Computed values

compound & space group & functional & result \\
\hline
Ni$_{6}$BC & P2$_{1}$/m & DFT-r2SCAN & theoretical density 8.55 g/cm^3; formation energy ΔE$_{cp}$ relative to the most competing phases 55 meV atom⁻¹; E$_{coh}$ per atom 5.28 eV/atom; DOS(E$_{F}$) 0.58 per eV per atom \\
TaSr$_{2}$SbO$_{6}$ & R3 & DFT-r2SCAN & theoretical density 6.02 g/cm^3; formation energy ΔE$_{cp}$ relative to the most competing phases 127 meV atom⁻¹; E$_{coh}$ per atom 5.86 eV/atom \\
Cs2PdBr4 & P42/mnm & r²SCAN+rVV10 & theoretical density 4.10 g/cm^3; formation energy ΔE$_{cp}$ relative to the most competing phases 26 meV atom⁻¹; E$_{coh}$ per atom 3.06 eV/atom \\
PtLaGeSi$_{2}$ & P4/nmm & DFT-r2SCAN & theoretical density 8.15 g/cm^3; E$_{coh}$ per atom 5.37 eV/atom; DOS(E$_{F}$) 0.175 per eV per atom \\